CuInSn intermetallic, (101) film, ~11 Å thick ({111} of the parent cubic lattice) by DFT (PBEsol) -> calculated band gap 0.00 eV
Rb5H3Cl2 (space group C2/m, No. 12), (100) face, 12.5 Å slab by HSE06 hybrid DFT -> calculated band gap 3.11 eV